Simulation summary

- water-solvated [CrO(O2)2(H2O)] complex, roughly pentagonal pyramidal, singlet, ligand bound by 4 O; ligand, in any protonation state: peroxide: B3LYP-D4/C-PCM with 12 explicit outer waters mean chromium–ligand oxygen bond length 1.819 Å, mean Cr–O(oxido) bond length 1.540 Å, mean Cr–O(water) bond distance 1.984 Å, number of hydrogen bonds donated to outer-sphere water molecules 2, hydrogen-bond number NHB (donor: outer waters, acceptor: solute) 1